Computed values

Formula  Symmetry  Method  Remark  low-frequency dielectric constant
monoclinic ZnAg₂GeS₄  Pc, #7  GGA-PBEsol  doubtful  10.1